## amorphous oxide of In and Ga in the atomic ratio 1:5, Ga atom (neighbours O at 1.89, 1.93, 1.93 and 2.14 Å; H at 1.65 Å; nearest metal Ga at 2.89 Å; 1.65 Å from the defect) at an O vacancy holding one H (charge +1; as H on metal; the missing O was bonded to 1 In and 2 Ga; nearest metals Ga at 2.0 Å, In at 2.1 Å, Ga at 3.0 Å, Ga at 3.1 Å and Ga at 3.6 Å)
r2SCAN ΔSCF results
remark: not checked against measurements; a learned potential made the glass; without the cell's charged background, about 0.2 eV higher per unit of positive charge
Ga 2p XPS binding energy shift vs. the mean over Ga atoms in the defect-free film: 0.80 eV

## In-Ga-Zn oxide (amorphous, 2:3:1 metal atomic ratio), Ga atom (neighbours O at 1.83, 1.90, 1.91 and 1.94 Å; H at 1.74 Å; nearest metal In at 3.08 Å; 1.74 Å from the defect) at an O vacancy holding one H (charge +1; as H on metal; the missing O was bonded to 2 In and 2 Ga; nearest metals In at 2.1 Å, Ga at 2.2 Å, Ga at 2.4 Å, In at 2.5 Å and Zn at 2.9 Å)
r2SCAN ΔSCF results
remark: not checked against measurements; a learned potential made the glass; without the cell's charged background, about 0.2 eV higher per unit of positive charge
Ga 2p XPS binding energy shift vs. the mean over Ga atoms in the defect-free film: -0.17 eV

## amorphous Al2O3 on amorphous In3GaZn2O8, Ga atom (bonded to 4 O at 1.81 to 1.86 Å; 3.4 Å from the defect's centre; 0.2 Å into the amorphous In3GaZn2O8 from the interface) at an O vacancy with added NH (charge +6; 0.6 Å into the amorphous In3GaZn2O8 from the interface) in a stack
r2SCAN ΔSCF on HSE06 geometries results
remark: atoms' shifts narrowly missed their lab check; one small model of the interface; includes a wider rearrangement of the stack; an unsure alignment; atoms move off their sites; the passivant doesn't stay bonded at the defect
ΔEB(Ga 2p) referenced to the average line position inside the a-In₃GaZn₂O₈ layer without the defect: 0.63 eV

## amorphous oxide of Ga and Zn in the atomic ratio 1:1, Ga atom (neighbours O at 1.85, 1.89, 1.96 and 2.24 Å; H at 1.60 Å; nearest metal Ga at 2.89 Å; 1.6 Å from the defect) at an O vacancy holding one H (charge +1; as H on metal; the missing O was bonded to 2 Ga and 1 Zn; nearest metals Ga at 1.8 Å, Zn at 2.0 Å, Ga at 3.1 Å, Ga at 3.5 Å and Zn at 3.6 Å)
r2SCAN ΔSCF results
remark: not checked against measurements; a learned potential made the glass; without the cell's charged background, about 0.2 eV higher per unit of positive charge
Ga 2p XPS binding energy shift vs. the mean over Ga atoms in the defect-free film: 0.27 eV